First-principles data

Formula & Space group & Method & Result \\
\hline
Ni3Ga2Ge & P6_3/mmc, no. 194 & r²SCAN & ρ_calc 7.77 g/cm³; decomposition energy ΔE_d (compound minus competing phases) -11 meV per atom; cohesion energy 4.29 eV/atom; D(E_F) 0.50 per eV per atom \\
ordered Ta0.5Nb0.5Sb & C2/m, no. 12 & r2SCAN+rVV10 & ρ_calc 10.03 g/cm³; decomposition energy ΔE_d (compound minus competing phases) 16 meV per atom; cohesion energy 5.46 eV/atom; D(E_F) 0.32 per eV per atom \\
SrIn2GeO6 & Ibca, no. 73 & r²SCAN & ρ_calc 6.02 g/cm³; decomposition energy ΔE_d (compound minus competing phases) 89 meV per atom; cohesion energy 4.87 eV/atom \\
Cs3FeI5 & I4/mcm, no. 140 & r2SCAN+U+rVV10 & ρ_calc 4.37 g/cm³; decomposition energy ΔE_d (compound minus competing phases) -3 meV per atom \\
Co2B2O3Se3 & P-1, no. 2 & r2SCAN+rVV10 & ρ_calc 4.91 g/cm³; decomposition energy ΔE_d (compound minus competing phases) 69 meV per atom; cohesion energy 5.32 eV/atom; D(E_F) 0.17 per eV per atom \\
Mn3AlAs3 & C222_1, no. 20 & r2SCAN+rVV10 & ρ_calc 4.69 g/cm³; decomposition energy ΔE_d (compound minus competing phases) 33 meV per atom; cohesion energy 3.76 eV/atom \\
CuAl3O6 & Pna2_1, no. 33 & r²SCAN & ρ_calc 4.31 g/cm³; decomposition energy ΔE_d (compound minus competing phases) 86 meV per atom; cohesion energy 5.72 eV/atom \\
RuSiO6 & Cm, no. 8 & r2SCAN+rVV10 & ρ_calc 3.59 g/cm³; decomposition energy ΔE_d (compound minus competing phases) 68 meV per atom; cohesion energy 5.14 eV/atom \\